First-principles data

Hf2Co7 (C2/m, #12)
functional: r2SCAN
density: 11.07 g cm⁻³
angle β between the conventional lattice vectors a and c: 106.2 deg

HfTiSnS6 (R-3, #148), R-3 order with 0% unlike pairs
functional: HSE06+D3
density: 4.486 g cm⁻³
⟨dNN⟩: 2.486 Å
lattice parameter along the a axis: 6.178 Å
unit cell dimension c: 36.11 Å